DFT results

Ca3Au3Ga8 [C2/m] by r²SCAN => plasma frequency 4.03 eV, root-mean-square Fermi velocity 6.61 ×10⁵ m/s, resistivity–mean free path product (ρλ) 21.0 ×10⁻¹⁶ Ω m², minimum plasma frequency 3.49 eV, maximum plasma energy ħω_p 4.87 eV, ρ0λ along the best axis 14.5 ×10⁻¹⁶ Ω m²
ScMg2Au3 [P-3m1] by r²SCAN => worst-axis ρ0λ 12.4 ×10⁻¹⁶ Ω m²
RbPb2NpBr8 [P2/m] by r²SCAN+rVV10 => net magnetization 0.33 Bohr magnetons per atom
TaNbW14 [Cmmm] by r²SCAN => N(EF) including spin-orbit coupling 0.33 per eV per atom, E_coh (SOC) 7.56 eV per atom
CaRuIrSi2 [I-4m2] by r²SCAN => formation energy per atom -0.93 eV per atom
C6H14N8O2 [C2/c] by r²SCAN+rVV10 => energy above hull (E_hull) 208 meV/atom, cohesive energy (E_coh) 4.31 eV per atom, ρ 1.48 g cm⁻³
SrPdIO6 [C2] by r²SCAN => energy above hull (E_hull) 11 meV/atom, cohesive energy (E_coh) 3.80 eV per atom, ρ 5.35 g cm⁻³, formation energy E_f calculated with spin–orbit coupling (SOC) -1.105 eV per atom
Rb4Cd3F10 [I4/mmm] by r²SCAN => effective mass of holes in the a–b plane 1.2 m0
Sr3PtCu [P2_1/m] by r²SCAN => elastic constant C44 19.0 GPa, elastic constant C55 11.7 GPa, elastic constant C66 13.2 GPa, elastic constant C15 10.7 GPa, elastic constant C25 -4.5 GPa, elastic constant C35 -1.2 GPa
K4CdNp3O12 [Im-3m] by r²SCAN+U => K-site Vzz 0.31 ×10²¹ V/m², ηQ(K) 0.00, K quadrupolar coupling constant CQ (absolute value) 0.448 MHz, highest nuclear quadrupole resonance frequency of potassium 0.224 MHz, Cd-site Vzz 0.00 ×10²¹ V/m²
Ga4Al2Sn [P-1] by r²SCAN => density of states at the Fermi level 0.37 per eV per atom
RbH2PO3 (rubidium dihydrogen phosphite) [P2_1/c] by HSE => calculated band gap 8.10 eV
Zr5Zn3 [P4/mmm] by r²SCAN => worst-axis ρ0λ 34.4 ×10⁻¹⁶ Ω m²
Sc5Te6 [P-3m1] by r²SCAN+rVV10 => density of states at the Fermi level 0.51 per eV per atom
Zr6VTe2 [P-62m] by r²SCAN => worst-axis ρ0λ 68.2 ×10⁻¹⁶ Ω m²
KZnP [P6_3/mmc] by r²SCAN => K-site Vzz -1.91 ×10²¹ V/m², ηQ(K) 0.00, K quadrupolar coupling constant CQ (absolute value) 2.79 MHz, highest nuclear quadrupole resonance frequency of potassium 1.40 MHz, Zn-site Vzz 14.4 ×10²¹ V/m², ηQ(Zn) 0.00
BaCaGaF7 [P2/c] by r²SCAN+SOC => SOC-induced valence-band spin splitting 0.00 meV, valence-band spin-splitting strength αv 0.00 eV Å, SOC-induced conduction-band spin splitting 0.00 meV, linear spin-splitting coefficient of the conduction band 0.00 eV Å
C18H15Cl3PSb [P-1] by r²SCAN+rVV10 => energy above hull (E_hull) 150 meV/atom, cohesive energy (E_coh) 4.95 eV per atom, ρ 1.79 g cm⁻³, formation energy E_f calculated with spin–orbit coupling (SOC) -0.102 eV per atom
MoH2Br6 [P-1] by r²SCAN+U+rVV10 => magnetization 0.10 T
La4IrSi3 [Pmm2] by r²SCAN => cell volume per atom 25.6 Å³ per atom
LaYRhZn [F-43m] by r²SCAN => real permittivity ε′ at 633 nm -0.61, optical dielectric constant (imaginary part, 633 nm) 9.2
C12H11Br2NO2 [P-1] by r²SCAN+rVV10 => hole band mass in a direction inclined at 10° to [100] 2.4 m0, mh* (20° from c*) 4.1 m0, hole effective mass at 21° from the b axis 22 m0
Ba3Sc2(PO4)4 [P2_1/c] by r²SCAN => bulk modulus divided by modulus of rigidity 1.45, longitudinal elastic wave velocity (vl) 5.17 km s⁻¹, vt 3.10 km s⁻¹, average sound velocity 3.43 km s⁻¹, Debye temperature (ΘD) 421 K, minimum lattice thermal conductivity κ_min 1.1 W m⁻¹ K⁻¹
P (elemental phosphorus) [Amm2] by r²SCAN+rVV10 => formation energy per atom 0.06 eV per atom; vs measured: P (red): formation enthalpy = -18.4 kJ/mol (298 K)